We ran r²SCAN on hexagonal B$_4$TaY in P6/mmm and found that its magnetization M is 0.0 μ_B/atom.
When tetragonal H$_4$La$_3$PS in I4mm is calculated with r²SCAN, the enthalpy of formation is -1.2 eV per atom.
When HgPbAs6P8 in Pnma (temperature: 300) is calculated with Boltzmann equation in PET-MAD, on a structure that the potential relaxed and DFT didn't, the mean lattice thermal conductivity κ$_L$ at 300 K (BTE, machine learning potential) is 1.00 W m⁻¹ K⁻¹, the κ$_{ph}$ at 300 K along the most thermally conductive direction, from the BTE using a machine learning potential (MLP) is 2.40 W m⁻¹ K⁻¹, the lattice thermal conductivity along the least conductive direction at 300 K (BTE, machine-learned potential) is 0.28 W m⁻¹ K⁻¹, the anisotropy factor κ$_{lat}$(max)/κ$_{lat}$(min) at T = 300 K from the BTE with MLIP force constants is 8.49, the isotopically pure mean κ$_L$ at 300 K (MLIP, BTE) is 1.00 W m⁻¹ K⁻¹ and the avg. phonon linewidth/frequency (300 K, BTE, ML potential) is 2.4 %.
We ran r²SCAN on Cs2RbKBr4 in R-3m and found that its mass density is 3.38 g/cm^3, its energy above the convex hull of competing phases is 11 meV atom⁻¹ and its cohesive energy is 3.03 eV per atom.
We ran r²SCAN on monoclinic GeP$_3$Pt$_4$Sr$_4$ in P2$_1$ and found that its mass density is 8.01 g/cm^3, its energy above the convex hull of competing phases is 7 meV atom⁻¹, its cohesive energy is 4.85 eV per atom and its D(E$_F$) is 0.47 per eV per atom.
We ran r²SCAN on rhombohedral N$_3$O$_3$Re$_2$Sr$_2$ in R$\bar{3}$m and found that its lowest principal plasma energy is 2.98 eV, its solar absorption efficiency of a flat surface is 45 %, its plasmonic figure of merit −ε′/ε″ at 633 nm is 0.00 and its R(633 nm) is 47 %.
We ran r²SCAN on K2P3 in Fmmm and found that its enthalpy of formation is -0.6 eV per atom.
We ran r²SCAN on tetragonal BBe$_2$CuS$_4$ in I$\bar{4}$ and found that its enthalpy of formation is -0.8 eV per atom.
When tetragonal O$_2$Tl$_3$Y$_2$ in I4/mmm is calculated with r²SCAN+rVV10, the V/N is 21 A^3/atom.
We ran r²SCAN on tetragonal AsMn$_2$Pd$_4$ in I4/mmm and found that its magnetization M is 0.0 μ_B/atom.
We ran r²SCAN on rhombohedral CsN$_6$Na in R$\bar{3}$m and found that its magnetization M is 0.0 μ_B/atom.
When hexagonal NiRe$_3$ in P6$_3$/mmc is calculated with GGA-PBEsol, the ρ(300 K) is 9 μΩ cm.
We ran r²SCAN on Mg6Al2Si in P-62m and found that its mass density is 2.10 g/cm^3, its cohesive energy is 2.46 eV per atom and its D(E$_F$) is 0.279 per eV per atom.
We ran r²SCAN+rVV10 on monoclinic Ba$_2$F$_2$O$_2$ in C2/m and found that its mass density is 5.38 g/cm^3, its energy above the convex hull of competing phases is 18 meV atom⁻¹ and its cohesive energy is 5.16 eV per atom.
We ran r²SCAN on RbSeO2F in P21/m and found that its V/N is 20 A^3/atom.
When orthorhombic Cs$_2$HN$_3$O in Pnma is calculated with r²SCAN, the ω$_{max}$(Γ) without LO-TO splitting is 3794 cm-1, the frequency of the most intense Raman mode in the 120–400 cm⁻¹ range is 156 cm-1, the differential Raman cross-section per unit volume of the most intense peak between 120 and 400 cm⁻¹ is 131.7 10⁻⁹ per cm and steradian, the Raman efficiency summed over all non-longitudinal modes between 120 and 400 cm⁻¹ is 384.0 10⁻⁹ per cm and steradian and the integrated intensity of the strongest Raman peak between 120 and 400 cm⁻¹ relative to the whole spectrum is 19 %.
When Sc2SCl2 in P-3m1 is calculated with r²SCAN+rVV10, the enthalpy of formation is -2.3 eV per atom.
When tetragonal Cu$_8$KSe$_8$ in I4/mmm is calculated with r²SCAN+rVV10, the ω$_p$,mid/ω$_p$,max (principal values) is 1.
When monoclinic BaF$_8$Y$_2$ in C2/m is calculated with r²SCAN, the enthalpy of formation is -4.4 eV per atom.
We ran r²SCAN on hexagonal O$_4$Tl$_3$V in P6$_3$ and found that its V/N is 22 A^3/atom.
When Be5Sb2Br4 in P31m is calculated with r²SCAN+rVV10, the Fröhlich coupling constant for electrons is 0.83, the electron Fröhlich polaron binding energy E$_{pol}$ is 38.3 meV, the mode-averaged longitudinal polar-optical phonon energy is 45 meV and the static dielectric constant used in the polaron calculation is 7.9.
When tetragonal Ca$_2$H$_4$Pt in I4/mmm (temperature: 600, bands: hse06) is calculated with Boltzmann transport with scattering in proportion to the density of states (r²SCAN's bands fitted to HSE06's, with spin-orbit coupling), the thermoelectric power of the undoped compound at 600 K, with relaxation time inversely proportional to the density of states is 4 μV K⁻¹.
When CuSi2P3 in Imm2 is calculated with r²SCAN, the V/N is 18 A^3/atom.
When tetragonal CrSi$_2$ in I4/mmm is calculated with r²SCAN, the enthalpy of formation is -0.3 eV per atom. Experiment gives CrSi2 (C40, P6222) a formation enthalpy of -24 kcal/mol.
We ran PET-OMat, harmonic (on a structure that the potential relaxed and DFT didn't) on LaBAs2 in I-42d and found that its lowest zone-center optical phonon frequency (MLIP, imaginary shown as negative) is 88 cm-1, its highest Γ-point phonon frequency without LO-TO splitting (machine-learning potential) is 508 cm-1, its lowest cell-doubling zone-boundary phonon frequency (MLIP, imaginary modes shown as negative) is 55 cm-1, its frequency of the most unstable phonon mode with a machine-learned interatomic potential (negative, or 0 if all modes are stable) is 0 cm-1, its highest phonon wavenumber calculated with a machine-learning force field is 510 cm-1 and its average vibrational frequency calculated with a machine-learned force field is 215 cm-1.
We ran r²SCAN+rVV10 on monoclinic S$_4$SiSn$_2$ in P2$_1$ (remark: without LO-TO splitting) and found that its highest-frequency Γ mode without LO–TO splitting is 545 cm-1.
When monoclinic KS$_2$Sb in C2/c (temperature: 300, bands: hse06, carriers: holes, doping: 19) is calculated with strained cells' levels (r²SCAN, without spin-orbit coupling), the DP constant for holes is 0.4 eV.
When orthorhombic BrCuSeZn in Pmmn is calculated with a calculation of effective masses (r²SCAN on HSE06+D3's structure, without spin-orbit coupling), the mean hole effective mass m$_h$* is 0.98 m_e, the electron DOS mass is 0.18 m_e, the electron effective mass in the lightest direction is 0.14 m_e, the effective electron mass m$_n$* in the direction of largest mass is 0.23 m_e, the CB to CB+1 separation ΔE at the CBM k-point is 1.91 eV and the valence-band DOS effective mass is 3.79 m_e.
When monoclinic F$_4$HgZn in P2/c is calculated with r²SCAN, the Fröhlich coupling constant for electrons is 3.55, the electron Fröhlich polaron binding energy E$_{pol}$ is 130.1 meV, the mode-averaged longitudinal polar-optical phonon energy is 35 meV, the clamped-ion dielectric constant ε$_∞$ for polaron modeling is 2.89 and the static dielectric constant used in the polaron calculation is 12.6.
We ran r²SCAN+rVV10 on monoclinic OSn in P2$_1$/c and found that its enthalpy of formation is -1.4 eV per atom. In experiments on OSn (P4/nmm), the formation enthalpy is -280.7 kJ/mol, or -1.455 eV/atom (298 K).
We ran r²SCAN on trigonal H$_6$LiNiRb$_2$ in P$\bar{3}$m1 and found that its calculated E$_g$ is 0.0 eV.
We ran HSE on Na2ZnSiSe4 in Pc and found that its calculated smallest valence-to-conduction band separation at the same k-point is 3.28 eV.